Computed values

amorphous mixed oxide of indium, gallium and zinc in the atomic proportions 2:2:1, O atom (bonded to 2 In and 2 Zn; 3.61 Å from the defect) at interstitial H (charge -1; as a hydroxyl; nearest metals Zn at 2.5 Å, Ga at 2.5 Å, In at 2.8 Å, Zn at 2.8 Å and In at 3.0 Å) by DFT (r2SCAN) (remark: not checked against measurements; a learned potential made the glass; metals trap two of the electrons, and in HSE06 such forms are almost never as stable as charge +1; without the cell's charged background, about 0.2 eV higher per unit of positive charge; with the core hole its sign may differ) => O 1s XPS binding energy shift (initial-state approximation) referenced to the mean of all O sites in the defect-free film 0.17 eV, initial-state O 1s core-level shift (CLS) from the same atom's binding energy in the pristine structure 0.07 eV
amorphous mixed oxide of indium, gallium and zinc in the atomic proportions 3:1:1, O atom (bonded to 4 In; to 3 In without the defect; 3.36 Å from the defect) at interstitial H (charge -1; as a hydroxyl; nearest metals In at 2.7 Å, In at 2.8 Å, In at 2.9 Å, Ga at 2.9 Å and Zn at 3.1 Å) by DFT (r2SCAN) (remark: not checked against measurements; a learned potential made the glass; it may ionize in a larger cell; metals trap two of the electrons, and in HSE06 such forms are almost never as stable as charge +1; includes a lasting rearrangement of the glass; without the cell's charged background, about 0.2 eV higher per unit of positive charge; with the core hole its sign may differ) => O 1s XPS binding energy shift (initial-state approximation) referenced to the mean of all O sites in the defect-free film 0.51 eV, initial-state O 1s core-level shift (CLS) from the same atom's binding energy in the pristine structure 1.00 eV
amorphous In-Ga oxide (In:Ga = 1:1), O atom (bonded to 3 In and 1 Ga; 3.23 Å from the defect) at an O vacancy (charge +2; the missing O was bonded to 1 In and 2 Ga; nearest metals In at 2.1 Å, Ga at 2.2 Å, Ga at 2.3 Å, Ga at 2.7 Å and Ga at 3.2 Å) by DFT (r2SCAN) (remark: not checked against measurements; a learned potential made the glass; includes a lasting rearrangement of the glass; without the cell's charged background, about 0.2 eV higher per unit of positive charge; with the core hole its sign may differ) => O 1s XPS binding energy shift (initial-state approximation) referenced to the mean of all O sites in the defect-free film 0.35 eV, initial-state O 1s core-level shift (CLS) from the same atom's binding energy in the pristine structure 0.09 eV
amorphous mixed oxide of indium, gallium and zinc in the atomic proportions 4:2:3, O atom (bonded to 3 In and 1 Zn; 3.41 Å from the defect) at an O vacancy (charge +2; the missing O was bonded to 2 In, 1 Ga and 1 Zn; nearest metals Zn at 2.0 Å, In at 2.3 Å, In at 2.4 Å, Ga at 2.5 Å and Ga at 2.7 Å) by DFT (r2SCAN) (remark: not checked against measurements; a learned potential made the glass; without the cell's charged background, about 0.2 eV higher per unit of positive charge; with the core hole its sign may differ) => O 1s XPS binding energy shift (initial-state approximation) referenced to the mean of all O sites in the defect-free film -0.36 eV, initial-state O 1s core-level shift (CLS) from the same atom's binding energy in the pristine structure -0.09 eV
amorphous In-Ga-Zn oxide (In:Ga:Zn = 2:1:1), O atom (bonded to 1 In, 2 Ga and 1 Zn; 3.17 Å from the defect) at interstitial H (charge +1; as a hydroxyl; nearest metals Ga at 2.3 Å, Zn at 2.5 Å, In at 2.7 Å, Ga at 2.7 Å and Zn at 2.8 Å) by DFT (r2SCAN) (remark: not checked against measurements; a learned potential made the glass; without the cell's charged background, about 0.2 eV higher per unit of positive charge; with the core hole its sign may differ) => O 1s XPS binding energy shift (initial-state approximation) referenced to the mean of all O sites in the defect-free film 0.75 eV, initial-state O 1s core-level shift (CLS) from the same atom's binding energy in the pristine structure 0.22 eV
non-crystalline InGaZnO4, O atom (bonded to 3 In; 3.41 Å from the defect) at an O vacancy holding two H (charge 0; as two H on metals; the missing O was bonded to 2 Ga and 1 Zn; nearest metals Ga at 1.9 Å, Zn at 2.1 Å, Ga at 2.5 Å, Ga at 3.1 Å and Zn at 3.4 Å) by DFT (r2SCAN) (remark: not checked against measurements; a learned potential made the glass; with the core hole its sign may differ) => O 1s XPS binding energy shift (initial-state approximation) referenced to the mean of all O sites in the defect-free film -0.86 eV, initial-state O 1s core-level shift (CLS) from the same atom's binding energy in the pristine structure 0.02 eV
amorphous mixed oxide of indium, gallium and zinc in the atomic proportions 1:2:1, O atom (bonded to 3 Ga; 3.55 Å from the defect) at an O vacancy holding two H (charge 0; as two H on metals; the missing O was bonded to 1 In, 2 Ga and 1 Zn; nearest metals Zn at 1.9 Å, Ga at 2.0 Å, In at 2.2 Å, Ga at 3.0 Å and Ga at 3.2 Å) by DFT (r2SCAN) (remark: not checked against measurements; a learned potential made the glass; includes a lasting rearrangement of the glass; with the core hole its sign may differ) => O 1s XPS binding energy shift (initial-state approximation) referenced to the mean of all O sites in the defect-free film 0.27 eV, initial-state O 1s core-level shift (CLS) from the same atom's binding energy in the pristine structure -0.06 eV
In-Ga-O in the amorphous phase (In:Ga at. ratio 3:1), O atom (bonded to 3 In and 1 Ga; 3.21 Å from the defect) at an O vacancy holding one H (charge +1; as H on metal; the missing O was bonded to 3 In and 1 Ga; nearest metals Ga at 1.7 Å, In at 2.2 Å, In at 2.5 Å, Ga at 3.3 Å and In at 3.4 Å) by DFT (r2SCAN) (remark: not checked against measurements; a learned potential made the glass; without the cell's charged background, about 0.2 eV higher per unit of positive charge; with the core hole its sign may differ) => O 1s XPS binding energy shift (initial-state approximation) referenced to the mean of all O sites in the defect-free film 0.05 eV, initial-state O 1s core-level shift (CLS) from the same atom's binding energy in the pristine structure 0.03 eV